First-principles data

| Compound | Space group | Method | Result | measured |
|---|---|---|---|---|
| monoclinic TiVBr2Cl2 | P2/c | r2SCAN+U+rVV10 | ρ_calc 3.77 g/cm^3; ΔE vs. competing phases 143 meV/atom | - |
| monoclinic Na2TiO3 | C2/c | r2SCAN | ρ_calc 3.69 g/cm^3; ΔE vs. competing phases 109 meV/atom; energy of cohesion 5.11 eV per atom | Na2TiO3 (phase not stated): density = 3.19 g/cm³ |
| VWC2 | P63/mmc | r2SCAN | ρ_calc 11.02 g/cm^3; ΔE vs. competing phases 30 meV/atom; energy of cohesion 7.33 eV per atom; N(EF) 0.21 per eV per atom | - |
| CaU2O6 | P-3m1 | r2SCAN | ρ_calc 8.60 g/cm^3; energy of cohesion 6.90 eV per atom | - |
| rhombohedral bismuth triiodide | - | r2SCAN+D4 | ρ_calc 5.54 g/cm^3 | density = 5.778 g/cm³ (hexagonal, 288 K) |
| tetragonal GdScSb | P4/nmm | PBE | ρ_calc 6.79 g/cm^3; ΔE vs. competing phases -40 meV/atom; energy of cohesion 4.37 eV per atom; N(EF) 0.83 per eV per atom | - |
| orthorhombic YMnRh | Imma | r2SCAN | ρ_calc 7.54 g/cm^3; ΔE vs. competing phases 5 meV/atom; energy of cohesion 4.84 eV per atom; N(EF) 0.63 per eV per atom | - |
| monoclinic Tl4GeTe3 | Cc | r2SCAN+rVV10 | ρ_calc 8.31 g/cm^3; ΔE vs. competing phases 33 meV/atom; energy of cohesion 2.88 eV per atom | - |
| hexagonal GdAuSb | P6_3/mmc | r2SCAN+rVV10 | ρ_calc 10.74 g/cm^3; ΔE vs. competing phases 6 meV/atom; energy of cohesion 4.61 eV per atom; N(EF) 0.04 per eV per atom | - |
| MgAl2SiAs4 | I-4 | r2SCAN | ρ_calc 3.64 g/cm^3; ΔE vs. competing phases 34 meV/atom; energy of cohesion 3.62 eV per atom | - |
| tetragonal Rb2CoPdF6 | P4/mmm | r2SCAN+U | ρ_calc 5.00 g/cm^3; ΔE vs. competing phases 6 meV/atom | - |
| hexagonal SrCuP | P6_3/mmc | PBEsol | ρ_calc 5.03 g/cm^3; N(EF) 0.12 per eV per atom | - |